cobalt aluminum gallium germanide (Co4AlGa2Ge) (Pmmm) was studied in HSE06, where its magnetization M equals 0.4 Bohr magnetons per atom. MgW2Si2 (P4/mbm) was studied in BLYP, where its V/N equals 15 Å^3/atom.